r2SCAN meta-GGA run on copper (Cu) (space group No. 225), cleavage along a (111) plane doped with Ti at Cu sites, 1 Ti per 4 primitive in-plane unit cells (planar density 4.52 × 10¹⁴ cm⁻²), electrically neutral cell, fracture plane between layers initially 2.06 Å apart finished: rigid-body separation energy E_sep at a crack opening of 0.25 Å = 0.271 J m⁻², rigid-body separation energy E_sep at a crack opening of 0.45 Å = 0.683 J m⁻², rigid-body separation energy E_sep at a crack opening of 0.51 Å = 0.814 J m⁻², rigid-body separation energy E_sep at a crack opening of 0.65 Å = 1.117 J m⁻², rigid-body separation energy E_sep at a crack opening of 0.9 Å = 1.609 J m⁻², rigid-body separation energy E_sep at a crack opening of 1.4 Å = 2.315 J m⁻²
r2SCAN meta-GGA run on aluminium (Al) (space group No. 225), cleavage along the (110) plane, cleaved between atomic layers spaced 1.41 Å apart finished: rigid-body separation energy E_sep at a crack opening of 1.4 Å = 1.502 J m⁻², rigid-body separation energy E_sep at a crack opening of 1.9 Å = 1.831 J m⁻², rigid-body separation energy E_sep at a crack opening of 2.6 Å = 2.099 J m⁻², rigid-body separation energy E_sep at a crack opening of 3.6 Å = 2.265 J m⁻², unrelaxed cleavage energy at full separation = 2.333 J m⁻²